Simulation summary

Crystal  Symmetry  Case  Method  Remark  Result
bare (0001) surface of α-Al2O3  -  reaction Al(HCOO)* + HCOOH(g) → Al(HCOO)2* + H* (on O) at a top Al atom (originally bonded to 3 O), lateral cell area of 1.37 nm²  ωB97M-V//r²SCAN+rVV10  not checked against measurements  reaction energy of ligand uptake -3.52 eV
reaction Al(CH3CH(CH2)CH3)(Cp)* → Al(Cp)* + CH3CH(CH2)CH3* on Al-terminated γ-TiAl(110)  -  -  optB88-vdW//rev-vdW-DF2  this method puts whole depositions too far uphill  reaction energy at infinite separation of the adsorbed species 0.01 eV
clean molybdenum (110) surface  -  ordered monolayer of the carboxylic acid C12H24O3 (R-COOH → RCOO* + ½ H2, R = 11-hydroxyundecyl), 3.58 molecules/nm², 1 per cell  rev-vdW-DF2  this kind of calculation missed its lab check; such changes were mostly too negative; a carboxylate has bent over, and binds through its carbon too  change in work function after coating (Δφ) -0.79 eV
gas-phase reaction AsEt3 + NH3 → AsEt2(NH2) + C2H6  -  -  PBE0-D3(BJ)  not checked against measurements  heat of reaction at 298 K (ΔH, negative if exothermic) -3.8 kJ mol⁻¹; reaction entropy at 298 K and 1 bar 12 J/(mol K)
H-adsorbed AlN(10-10) (θ = 2.2 H/nm², initially adsorbate-free surface)  -  reaction 1/2 H2(g) → H(surface), lateral cell area of 0.93 nm²  rev-vdW-DF2//r²SCAN+rVV10  not checked against measurements  integral reaction energy at this coverage, averaged from zero coverage -0.77 eV
Al3Sc intermetallic  Pm-3m, #221  randomly distributed H interstitials, defect-to-lattice-site ratio 2.9:100, initial position set by a DFT site search, no thermal displacements, directional average  r²SCAN + Kubo-Greenwood on PBEsol geometries  not checked against measurements; the extrapolation to zero broadening is over 20% unsure; the interstitials may not be on their most stable site; another site could change it twofold or more  ρ_res 5.5 uOhm cm; residual electrical resistivity normalized by defect concentration 1.9 μΩ cm per % of sites
bare Mo(110) surface relative to amorphous SiO2 with 4.1 OH nm⁻²  -  initial uptake of bis(tert-butylimido)bis(dimethylamido)molybdenum after the inhibitor butylphosphonic acid (100 Pa; a full layer wherever it stays), precursor supplied at 10 Pa  transition-state theory on rev-vdW-DF2//r²SCAN+rVV10 (no better than guessing on published processes)  this method missed its lab check on sticking probabilities; first steps on ideal surfaces, not a film's selectivity; one patch of a glass that a learned potential made; the slab has a lower form; this approach missed its lab check on selectivity; uptake on Mo(110) is rough; uptake on SiO2 is rough  log10 uptake rate on Mo(110) minus log10 uptake rate on SiO2 at 150 °C -55.0; log10 uptake rate on Mo(110) minus log10 uptake rate on SiO2 at 250 °C -44.5
gas-phase dissociative electron attachment e⁻ + Mo(PhEt)(CO) → Mo(PhEt)⁻ + CO  -  PhEt: ethylbenzene  B2GP-PLYP-D3(BJ)//ωB97X-D3(BJ)  not checked against measurements  thermodynamic threshold (T = 0 K) 1.60 eV
an adatom of Au on free-standing monolayer arsenene (buckled honeycomb)  -  -  HSE06  such values missed their lab check  (0/+) level relative to the valence band maximum 0.74 eV; (0/+) level's depth below the conduction band minimum 1.53 eV; ε(+1/0) vs. vacuum -5.12 eV; (-/0) level relative to the valence band maximum 1.78 eV; (-/0) level's depth below the conduction band minimum 0.49 eV; ε(0/-1) vs. vacuum -4.08 eV
reaction Rh(MeCp)(chd)* → Rh(chd)* + (MeCp)* on Rh(111)  -  chd: 1,3-cyclohexadiene  RPBE//rev-vdW-DF2  this method puts whole depositions too far uphill  reaction energy at infinite separation of the adsorbed species -1.68 eV
nickel silicide (NiSi)  Pmmn, #59  upper face (110), I parallel to the (110) plane and ⊥ [1-10], single grain, diffuse surfaces (p = 0), lattice parameters with a less than b  r²SCAN + a Boltzmann size-effect model  not checked against measurements; its bulk resistivity comes from a calculation that missed its lab check  resistivity at 295 K for a film thickness of 5 nm 13.6 uOhm cm; resistivity at 295 K for a film thickness of 10 nm 10.5 uOhm cm; resistivity at 295 K for a film thickness of 20 nm 8.74 uOhm cm
monoclinic HfO2  -  point defect Al_Hf, defect charge -1, conc. 1E20 cm-3, w/o free-carrier scattering, directional avg.  HSE06 (partly with r²SCAN force constants) + T-matrix and Boltzmann transport  the same calculation in r2SCAN missed its lab check on dopants that give free carriers; the defect's scattering is probably a little low; the host's anharmonic force constants fit less well than usual  κ_lat(200 K) 16.5 W/m-K; κ_lat(400 K) 8.47 W/m-K; κ_lat(600 K) 5.90 W/m-K
gaseous Pt(CO)3(NH3)⁺  -  doublet, cation of: amminetricarbonylplatinum  ωB97X-D3(BJ)  -  minimum center–ligand bond length r(Pt–C) 1.964 Å; center-to-ligand d_max(Pt–C) 2.007 Å; d(Pt–N) 2.248 Å; min ∠C-Pt-C 95 °; largest ∠C–Pt–C 153 °; smallest C–Pt–N bond angle 91 °
aq. HO2⁻ oxidation of Si(SiH3)2(OH)-SiH3 (Si-Si bond, Si cluster model)  -  explicit solvation by 6 extra waters, 1 molar etchant, oxidation in more than one elementary step  ωB97M-V/SMD//B3LYP-D4  this method missed its lab check; the change with temperature is unreliable  largest free energy barrier at 80 °C measured from the reactants or any preceding minimum 34.1 kJ mol⁻¹; log10(k_Eyring/s⁻¹) per bond at 80 °C with 1 mol/L etchant 7.8
tetragonal (P42/nmc) ZrO2 with Ga on 3.12% of the cation sites and Nb on 3.12% of the cation sites  -  stress-free, one quasi-random Zr30GaNbO64 cell  r²SCAN+rVV10  -  effective coordination number (ECN) of O 3.2; average bond distance of O to its bonded neighbors 2.133 Å
gas-phase dissociative ionization e⁻ + Si(O)Me2 → SiMe2⁺ + O + 2 e⁻  -  -  CCSD(T)//ωB97X-D3(BJ)  not checked against measurements  thermodynamic threshold (T = 0 K) 14.39 eV
gaseous nPrSH  -  name: 1-propanethiol  PBE0-D3(BJ)//ωB97X-D3(BJ)  not checked against measurements; the ion is at best metastable  EA_ad (anion is a loosely bound fragment complex) -0.64 eV; negative-ion vertical detachment energy (ion made up of loosely held fragments) 2.33 eV
excess Ti atom in non-crystalline Ru70Ta30  -  relaxed from the largest voids, site-averaged  RPBE on r²SCAN geometries  the same calculation in r2SCAN missed its lab check; a learned potential made the glass; some hops end in hardly any well; single hops understate the barrier to diffusion  energy barrier of the most facile single hop 1.55 eV
hexagonal wurtzite AlN with 2.08% anion-site P doping  -  Al48PN47 cell at its equilibrium lattice parameters  r²SCAN+rVV10  this method missed its lab check  square of the thickness-mode electromechanical coupling factor k_t 6.7 %
amorphous Ga-Zn oxide (Ga:Zn = 2:1)  -  Ga atom (bonded to 5 O; 3.85 Å from the defect) at interstitial H (charge -1; as a hydroxyl; nearest metals Ga at 2.5 Å, Ga at 2.5 Å, Zn at 2.6 Å, Zn at 2.7 Å and Ga at 3.1 Å)  HSE06 on r²SCAN geometries  such values missed their lab check; a learned potential made the glass; metals trap two of the electrons, and in HSE06 such forms are almost never as stable as charge +1; includes a lasting rearrangement of the glass  ⁷¹Ga C_Q 15.1 MHz
the gas-phase dissociation SiF2(OSiH3)⁺ → SiF2⁺ + SiH3O  -  -  ωB97M-V//ωB97X-D3(BJ)  not checked against measurements  D(0 K) 6.44 eV
6-layer stack of H-MoTe2 in AbA BcB CaC AbA BcB CaC stacking  -  stacking order: bottom → top, anions: uppercase  optB86b-vdW  not checked against measurements  site-averaged electrostatic potential difference φ_2 − φ_1 (layers indexed bottom to top) -46.7 mV; site-averaged electrostatic potential difference φ_3 − φ_2 (layers indexed bottom to top) -57.0 mV; site-averaged electrostatic potential difference φ_4 − φ_3 (layers indexed bottom to top) -56.9 mV; site-averaged electrostatic potential difference φ_5 − φ_4 (layers indexed bottom to top) -56.9 mV; site-averaged electrostatic potential difference φ_6 − φ_5 (layers indexed bottom to top) -63.5 mV
diamond cubic Si  -  point defect Mo_i  DD-RSH-CAM  a lower state may be missing; this method missed its lab check on levels  PL FWHM (300 K, electron capture, initial charge +1) 0.17 eV
adsorbed CH3OH on Si-terminated CoSi2(111)  -  -  RPBE//rev-vdW-DF2  the same calculation in rev-vdW-DF2 missed its lab check  adsorption energy, with more negative values meaning stronger binding -0.05 eV; formation energy (gas-phase references: CH4, H2O, H2) 1.24 eV
gas-phase reaction Zr(NCO)4 → Zr(NCO)3 + NCO  -  -  PBE0-D3(BJ)  not checked against measurements  DH_298 (bond dissociation enthalpy) 494.4 kJ mol⁻¹; reaction entropy at 298 K and 1 bar 181 J/(mol K)
bare Ru(0001)  -  reaction CCTBA → Co2(CO)5(C6H10)* + CO* (CCTBA = dicobalt hexacarbonyl tert-butylacetylene), 1.01 nm² cell, gas at 10 Pa  transition-state theory on r²SCAN+rVV10  this method missed its lab check on sticking probabilities; a lower path may exist; other bonds change too; the adsorbed molecule has a nearly broken bond; the product can fall back, so it assumes a further step that takes 1 s; with estimated vibrations  log10 of the net rate per site in s⁻¹ at 150 °C, for this reaction in the absence of competing ones 4.1; log10 of the net rate per site in s⁻¹ at 250 °C, for this reaction in the absence of competing ones 3.8; log10 of the net rate per site in s⁻¹ at 350 °C, for this reaction in the absence of competing ones 3.4; log10 of the net rate per site in s⁻¹ at 450 °C, for this reaction in the absence of competing ones 3.1
zinc blende AlAs  F-43m, #216  point defect Mo_Al, charge state +1, 2 unpaired electrons, free-carrier scattering neglected, defect concentration 1 × 10²⁰ cm⁻³  HSE06 (partly with r²SCAN force constants) + T-matrix and Boltzmann transport  the same calculation in r2SCAN missed its lab check on dopants that give free carriers; the defect's scattering is probably a little low; leaves out scattering by the defect's spin or reorientation  mean inverse phonon lifetime at 0.5 THz from defect-induced force-constant changes alone 0.010 ns⁻¹; mean inverse phonon lifetime at 1 THz from defect-induced force-constant changes alone 0.18 ns⁻¹; mean inverse phonon lifetime at 1.5 THz from defect-induced force-constant changes alone 1.1 ns⁻¹; mean inverse phonon lifetime at 2 THz from defect-induced force-constant changes alone 4.0 ns⁻¹; mean inverse phonon lifetime at 3 THz from defect-induced force-constant changes alone 35 ns⁻¹; mean inverse phonon lifetime at 4 THz from defect-induced force-constant changes alone 34 ns⁻¹
CuAl2  I4/mcm  off-center Zr on Al's site  PBEsol + defect scattering theory  not checked against measurements; a host atom left its site as it relaxed  orientationally averaged specific residual resistivity (dilute limit) 11.7 μΩ cm per at.%
InAl7N8  Cm  P on N's site, an ordered alloy, on the 2a site with 4 Al neighbours at a mean 1.94 Å, with the pure elements as reservoirs  HSE06  not checked against measurements  formation energy (E_F = E_g/2) 2.81 eV; ground-state defect charge for E_F − E_V = E_g/2 0.00 e; defect formation energy ΔH_D,q (q = +2, E_F = E_V) 1.51 eV; defect formation energy ΔH_D,q (q = +1, E_F = E_V) 2.01 eV; defect formation energy ΔH_D,q (q = 0, E_F = E_V) 2.81 eV
4H-SiC  P63mc  Rh on Si's site, in its lowest form at each charge  DD-r²SCAN  not checked against measurements  (-/0) level relative to the valence band maximum 2.35 eV; dε(0/-1)/dP, referenced to the VBM 8 meV/GPa; rate of change with pressure of E_C − E_T for the (0/-1) level -5 meV/GPa
an isolated pair of neutral Na and Cs atoms  -  lowest electronic state found, positive if the Cs end is positive  scalar-relativistic r²SCAN  -  dipole moment μ at an interatomic distance of 2 Å 4.15 D; dipole moment μ at an interatomic distance of 2.2 Å 4.12 D; dipole moment μ at an interatomic distance of 2.4 Å 4.12 D; dipole moment μ at an interatomic distance of 2.6 Å 4.16 D; dipole moment μ at an interatomic distance of 2.8 Å 4.27 D; dipole moment μ at an interatomic distance of 3 Å 4.40 D
the gas-phase dissociative electron attachment e⁻ + MgH(OiPr) → MgH⁻ + OiPr  -  -  B2GP-PLYP-D3(BJ)//ωB97X-D3(BJ)  not checked against measurements  thermodynamic threshold (T = 0 K) 3.55 eV